Calculated properties

formula, system, method, remark, result
"hexafluoroacetylacetone (enol) adsorbed on TiN(111), with a full layer of O in the places of the next N, and H on one O in three", "molecular adsorption, coverage 1.08 nm⁻²", rev-vdW-DF2, an idealized termination; a bond of the surface opens, shortest bond from adsorbate O to surface Ti 1.91 Å
"EtOH adsorbed on chlorinated rutile TiO2(110), with 2.6 terminal Cl and 2.6 bridging Cl per nm²", "molecular adsorption, coverage 0.87 nm⁻²", r²SCAN+rVV10, -, "shortest bond from adsorbate O to surface Ti 2.07 Å; shortest hydrogen bond (O-H···Cl, from the adsorbate's H to the acceptor) 2.10 Å; largest change in O-H bond length on adsorption 0.024 Å; largest change in C-O bond length on adsorption 0.022 Å"
acetone adsorbed on bare C54-TiSi2(001), "molecular adsorption, coverage 0.64 nm⁻²", optB88-vdW, "the thin slab distorts; the surface is metastable, as it has a lower form", shortest bond from adsorbate O to surface Ti 2.22 Å
methanol on clean Ti(0001), "molecular adsorption, coverage 0.84 nm⁻²", rev-vdW-DF2, "the program warned about an electronic state; at best metastable, as a reacted form is lower in r2SCAN+rVV10", shortest bond from adsorbate O to surface Ti 2.29 Å